{"formula": "Sr2HfPtO6", "sg": "C2/m", "xc": "MACE-MPA-0 (machine-learned potential)", "frequency of the lowest Γ-point optical mode (negative values denote imaginary frequencies) [1/cm]": 66.01}
{"formula": "ordered Y2Sn0.5Si0.5S", "sg": "I-4m2", "xc": "PBEsol+U+SOC", "calculated bandgap [eV]": 0.00}
{"formula": "ordered HfSe1.25S0.75", "sg": "Pm", "xc": "r2SCAN+D3(BJ)", "isotropic shear modulus μ (Hill approximation) [GPa]": 21.09, "Hill Young's modulus E_H [GPa]": 52.57, "Poisson's ratio from the Hill-averaged bulk and shear moduli": 0.246}
{"formula": "Ga3BP4", "sg": "I-42m", "case": "at 6 GPa", "xc": "r²SCAN", "ΔV/V_0 [%]": -5.116}